Computed values

Within r²SCAN, cubic yttrium oxide (Ia-3, cubic) ((001)-plane biaxial strain: +1.2%) is found to have an energy relative to the unstrained cell of 2.713 meV/atom and a mean in-plane stress, positive in tension of 2.578 GPa.
Within PET-OMat-S (machine-learned potential), trigonal NiPt (P3m1, trigonal) ((11-20)-plane biaxial strain: -0.8%) is found to have an energy relative to the unstrained cell of 1.914 meV/atom and a mean in-plane stress, positive in tension of -2.846 GPa.
Within GFN1-xTB (tight binding), orthorhombic In2Ga3P4As (Imm2, orthorhombic) ((010) in-plane biaxial strain of +1.6%, no out-of-plane cell relaxation) is found to have an energy relative to the unstrained cell of 6.020 meV/atom and a mean in-plane stress, positive in tension of 2.446 GPa.
Within PET-OMat-S (machine-learned potential), Pt3PdSi4 (Pm) (-0.8% biaxial strain in the (001) plane) is found to have an energy relative to the unstrained cell of 1.669 meV/atom and a mean in-plane stress, positive in tension of -2.220 GPa.